an orthorhombic (Pca2_1) Hf$_{0.5}$Zr$_{0.5}$O$_2$(001) ferroelectric capacitor with N-terminated NbN(111) electrodes at zero bias (abrupt monodomain MFM stack, ordered alloy of 8 cation layers, rs-NbN strained to the ferroelectric's lattice, P with respect to cubic fluorite) was studied in r2SCAN+rVV10 (remark: not checked against measurements; an electrode reconstructed), where its bulk-normalized out-of-plane polarization at the film's midplane equals 130 %.
Within r2SCAN+rVV10, a capacitor stack at 0 V (film: wurtzite AlN (0001), both electrodes: Ru (0001)) (6 cation planes thick, hcp Ru strained to fit the film, abrupt single-domain model) (remark: not checked against measurements; the film is so thin that its interfaces distort its middle) is found to have a bulk-normalized out-of-plane polarization at the film's midplane of 100 %.